DFT results

compound & space group & system & functional & remark & result \\
\hline
Zr2PtGe2 & P4/mbm & neutral Zr vacancy, 30-atom cell & hybrid DFT (HSE06) & doubtful: the average over energy may be far from the value at the Fermi level itself, and can even change the other way & near-Fermi-level density of states (DOS, window half-width ≈ 0.4 eV) 0.334 states/eV per atom \\
Sr$_2$PdZn & R3m, No. 160 & neutral Pd on the Zn site, 28 atoms/cell & DFT (PBEsol) & - & near-Fermi-level density of states (DOS, window half-width ≈ 0.4 eV) 0.617 states/eV per atom \\
Nb4WMo3 & P4/mmm & Ta substituting for Mo (site 1 of 2), 1 in 12 & DFT (r2SCAN) & - & near-Fermi-level density of states (DOS, window half-width ≈ 0.4 eV) 0.739 states/eV per atom \\
Ba$_4$SrInAl$_5$ & P$\bar{6}$m2, No. 187 & - & optB88-vdW & - & near-Fermi-level density of states (DOS, window half-width ≈ 0.4 eV) 0.653 states/eV per atom \\
CrNi14Cu & P4/mmm & neutral Cr-on-Ni antisite (site 1 of 5), 32-atom cell & DFT (r2SCAN) & - & near-Fermi-level density of states (DOS, window half-width ≈ 0.4 eV) 1.175 states/eV per atom; electron spin polarization in an energy window around E$_F$ -28.87 %; total magnetization of the cell 22.7 Bohr magnetons; maximum spin magnetic moment on a single atom 2.549 Bohr magnetons \\
RbAmCO$_5$ & P6$_3$/mmc, No. 194 & neutral C vacancy, 48 atoms/cell & DFT (PBEsol) & doubtful & near-Fermi-level density of states (DOS, window half-width ≈ 0.4 eV) 0.342 states/eV per atom; electron spin polarization in an energy window around E$_F$ 99.53 % \\
Ba$_3$Ta$_2$O$_7$ & I4/mmm, No. 139 & - & DFT (r2SCAN) & - & near-Fermi-level density of states (DOS, window half-width ≈ 0.4 eV) 0.242 states/eV per atom \\
Y$_8$GaAl$_2$ & P$\bar{1}$, No. 2 & - & DFT (PBEsol) & - & near-Fermi-level density of states (DOS, window half-width ≈ 0.4 eV) 1.051 states/eV per atom \\
Pt2Sn3 & P63/mmc & - & hybrid DFT (HSE06) & - & near-Fermi-level density of states (DOS, window half-width ≈ 0.4 eV) 0.263 states/eV per atom \\
Y$_3$Cu$_2$Al & P4/mmm, No. 123 & neutral Y vacancy (14-fold site), 24 atoms/cell & DFT (LDA) & - & near-Fermi-level density of states (DOS, window half-width ≈ 0.4 eV) 0.719 states/eV per atom \\
ScZr9In2 & P4/mmm & neutral Zr-on-In antisite, 24-atom cell & HISS & - & near-Fermi-level density of states (DOS, window half-width ≈ 0.4 eV) 0.871 states/eV per atom \\
SrCu2AsSb & P4/nmm & Sn substituting for Sb, 1 in 8 & r2SCAN+SOC & - & near-Fermi-level density of states (DOS, window half-width ≈ 0.4 eV) 0.339 states/eV per atom \\
RhSn$_2$ & I4/mcm, No. 140 & Cd-for-Sn substitution, sublattice concentration 1/16 & r2SCAN+rVV10 & - & near-Fermi-level density of states (DOS, window half-width ≈ 0.4 eV) 0.378 states/eV per atom \\
LaTi$_7$Ni$_4$ & Imm2, No. 44 & distant dopant pair & HISS & - & near-Fermi-level density of states (DOS, window half-width ≈ 0.4 eV) 0.798 states/eV per atom \\
ordered Zr$_{0.5}$Ti$_{0.5}$SeTe & P3m1, No. 156 & - & rev-vdW-DF2 & - & near-Fermi-level density of states (DOS, window half-width ≈ 0.4 eV) 0.413 states/eV per atom \\
CuAl2-type Cr$_2$B & - & Sb-for-Cr substitution, sublattice concentration 1/16 & DFT (r2SCAN) & - & near-Fermi-level density of states (DOS, window half-width ≈ 0.4 eV) 0.732 states/eV per atom \\
C15 TiCo$_2$ & Fd$\bar{3}$m, No. 227 & Be-for-Co substitution, doped with 25% beryllium & DFT (PBEsol) & - & near-Fermi-level density of states (DOS, window half-width ≈ 0.4 eV) 1.034 states/eV per atom \\
Ta$_6$W$_5$Ru & Immm, No. 71 & neutral W vacancy (site 1 of 3), 24 atoms/cell & DFT (PBEsol) & doubtful: it relaxed to a cell whose proportions differ from the given one's by over 8% & near-Fermi-level density of states (DOS, window half-width ≈ 0.4 eV) 0.665 states/eV per atom \\
CrMoPt2Pd2 & Pmm2 & - & DFT (PBEsol) & - & near-Fermi-level density of states (DOS, window half-width ≈ 0.4 eV) 0.830 states/eV per atom \\
Zn$_{13}$Al$_2$ & R$\bar{3}$m, No. 166 & neutral H in an interstitial position, 30 atoms/cell & r2SCAN+D4 & - & near-Fermi-level density of states (DOS, window half-width ≈ 0.4 eV) 0.245 states/eV per atom \\
Sc$_2$WBiO$_8$ & Cmmm, No. 65 & - & r2SCAN+SOC & - & near-Fermi-level density of states (DOS, window half-width ≈ 0.4 eV) 0.111 states/eV per atom \\
CaFeIrP$_2$ & I$\bar{4}$m2, No. 119 & Sb-for-P substitution, sublattice concentration 1/10 & hybrid DFT (HSE06) & doubtful: it relaxed to a cell whose proportions differ from the given one's by over 8% & near-Fermi-level density of states (DOS, window half-width ≈ 0.4 eV) 0.222 states/eV per atom \\
MnFe$_2$Co$_2$ & P3m1, No. 156 & Cr-for-Mn substitution (next to 6 Co and 6 Mn), doped with 25% chromium & DFT (PBEsol) & - & near-Fermi-level density of states (DOS, window half-width ≈ 0.4 eV) 1.382 states/eV per atom; electron spin polarization in an energy window around E$_F$ 2.73 %; total magnetization of the cell 5.081 Bohr magnetons; maximum spin magnetic moment on a single atom 1.332 Bohr magnetons \\
CoSn$_2$ & I4/mcm, No. 140 & Nb-for-Sn substitution, doped with 6.25% niobium & TM & - & near-Fermi-level density of states (DOS, window half-width ≈ 0.4 eV) 0.570 states/eV per atom \\